hexagonal Ru [#194], in compression along [2-1-10], other stresses relaxed
functional: r2SCAN
remark: past the first instability in r2SCAN
strain energy at 18% compressive strain: 1086.3 meV/atom

baddeleyite-type HfO₂, interstitial Ta (Taᵢ), charge 0, spin 1/2, about C1 symmetry, nucleus: Ta with 6 O at 2.07 to 2.35 Å and 3 Hf at 2.60 to 2.83 Å, part of the defect and with the most spin
functional: PBEsol on HSE06 geometries
local spin population from Voronoi analysis: 0.354 electrons

gas-phase reaction ZrCp2(NMe2)2 → ZrCp2(NMe2) + NMe2
functional: a collision-limit estimate on ωB97M-V//PBE0-D3(BJ)
remark: not checked against measurements
maximum possible log10 k∞ at 200 °C, k∞ in s⁻¹: -11.1
maximum possible log10 k∞ at 300 °C, k∞ in s⁻¹: -5.7
maximum possible log10 k∞ at 400 °C, k∞ in s⁻¹: -1.9

clean NiAl(110), S atom (bonded to H and C, and to Ni of the surface) of intact adsorbed EtSH, coverage 1.08 per nm²
functional: r2SCAN on r2SCAN+rVV10 geometries
Bader effective charge of sulfur in the ground state: -0.01 e
net Bader charge of the core-ionized sulfur atom, core-hole charge included: -0.15 e
increase in the adsorbate's Bader electron population with the core hole (an overestimate of the charge transfer): 0.63

amorphous In-Ga-Zn oxide (In:Ga:Zn = 1:1:4), O atom (bonded to 1 In and 3 Zn at 1.89 to 2.38 Å), defect-free, quenched sample 1
functional: r2SCAN
remark: such values missed their lab check; a learned potential made the glass
nuclear quadrupole coupling constant C_Q of ¹⁷O: 2.51 MHz
electric-field-gradient (EFG) asymmetry η: 0.23

Heusler Pd2HfAl [Fm-3m], r2SCAN structure
functional: PBEsol + Boltzmann transport with a constant relaxation time
remark: the same calculation in r2SCAN missed its lab check on Hall coefficients for a constant mean free path; the lattice has imaginary phonons at 295 K in one or more functionals
normal Hall coefficient at 295 K (low field, negative for n-type conduction): 0.320 ×10⁻¹⁰ m³/C

silicon-rich hydrogenated amorphous silicon nitride (SiN:H) with 13% H (modelled as Si52N56H16), reaction Si-N + H2 → Si-H + H-N of one molecule with one Si-N bond, mean over 3 typical bonds
functional: r2SCAN on r2SCAN+rVV10 geometries
remark: barely checked against measurements; the glass is a bond-switching model; probably about 0.2 eV too low, to judge by coupled cluster on molecules; at some sites the attacked bond doesn't fully break; at some sites a higher saddle may lie on the way
barrier height ΔE‡ relative to the infinitely separated molecule and glass: 2.59 eV
activation barrier ΔE‡ referenced to the molecule's most stable precursor state at the bond: 2.35 eV

amorphous In-Ga-Zn oxide (In:Ga:Zn = 1:1:2), O atom (bonded to 1 In and 2 Ga; 3.38 Å from the defect) at interstitial H (charge -1; as a hydroxyl; nearest metals Ga at 2.4 Å, In at 2.7 Å, In at 2.8 Å, Zn at 3.0 Å and In at 3.0 Å)
functional: r2SCAN
remark: such values missed their lab check; a learned potential made the glass; it may ionize in a larger cell; metals trap two of the electrons, and in HSE06 such forms are almost never as stable as charge +1; includes a lasting rearrangement of the glass
nuclear quadrupole coupling constant C_Q of ¹⁷O: 5.25 MHz
electric-field-gradient (EFG) asymmetry η: 0.51

Fe-substituted polar orthorhombic Hf₀.₅Zr₀.₅O₂ with Fe on 18.8% of cation sites and 4.69% of the O sites vacant to compensate it, stress-free, one quasi-random Hf13Zr13Fe6O61 cell, single domain, axis 1 the long one and 3 along the polarization as counted from fluorite
functional: PBEsol
remark: not checked against measurements; the gap is narrow, which makes responses unsure; an electronic state is unsure
piezoelectric modulus d33: -3.2 pm/V
piezoelectric modulus d31: -2.1 pm/V
piezoelectric modulus d32: -2.3 pm/V
piezoelectric modulus d15: -1.9 pm/V
piezoelectric modulus d24: 10.3 pm/V
thin-film piezoelectric coefficient d33,f along c, substrate-clamped: -4.70 pm/V

monoclinic InGaZnO₄ [#10], H–F complex (Hᵢ–Fᵢ), with its cations ordered, net spin 1 μB at charge +1 and 0 μB at charge 0
functional: HSE06
remark: the same atoms are lower as another defect; such energies were too low in their lab check
vertical emission energy for radiative capture of an electron by the defect in charge state +1: 0.95 eV
vertical photoionisation energy for hole release from charge state +1: 2.07 eV

Ga₂O₃ (amorphous), Ga atom (neighbours O at 1.88, 1.88, 1.89, 1.94 and 2.20 Å; nearest metal Ga at 3.05 Å; 3.13 Å from the defect) at interstitial H (charge +1; as a hydroxyl; nearest metals Ga at 2.3 Å, Ga at 2.4 Å, Ga at 2.5 Å, Ga at 2.7 Å and Ga at 3.1 Å)
functional: HSE06 on r2SCAN geometries
remark: such values missed their lab check; a learned potential made the glass
⁷¹Ga C_Q: -21.6 MHz
electric-field-gradient (EFG) asymmetry η: 0.74

asymmetric 48.9° grain boundary (1 -4 0)/(-10 -2 7) (Σ51) in fcc Cu
functional: RPBE
remark: not checked against measurements
grain boundary energy per unit area: 0.8 J/m2

hexagonal InP [#186], γ-line for a rigid shift of 1/3[-12-10] on the (10-10) plane, between atomic planes 2.41 Å apart
functional: HSE06 on r2SCAN geometries
remark: not checked against measurements
unstable stacking-fault energy, also relaxed sideways: 993 mJ/m²

In₂O₃ (amorphous), In atom (bonded to 6 O at 2.10 to 2.35 Å), defect-free, quenched sample 2
functional: HSE06 on r2SCAN geometries
remark: such values missed their lab check, which had only other elements; a learned potential made the glass
C_Q (e²qQ/h) of ¹¹⁵In: -252 MHz

isolated Zr⁰–Ba⁰ atom pair, lowest electronic state found, relative to the separate atoms
functional: scalar-relativistic r2SCAN
remark: not checked against measurements; r2SCAN's free Zr atom has a configuration that isn't the lowest in CCSD(T)
V(r = 1.8 Å): 10.88 eV
V(r = 2 Å): 3.976 eV
V(r = 2.2 Å): 0.871 eV
V(r = 2.4 Å): -0.590 eV
V(r = 2.6 Å): -1.171 eV

N on O's site in amorphous In-Ga-Zn oxide (In:Ga:Zn = 2:1:3), at an O site originally bonded to Zn at 1.88 Å, Zn at 1.92 Å, In at 2.04 Å
functional: DD-PBE0
remark: a learned potential made the glass; not checked against measurements, and a related check on crystals missed; one site in one model
O vacancy filling energy relative to ½N₂ (q = 0 empty, q = -1 filled, EF at the CBM, negative if exothermic): 0.91 eV
O vacancy filling energy relative to ½N₂ (q = +2 empty, q = -1 filled, EF at the CBM, negative if exothermic): 0.00 eV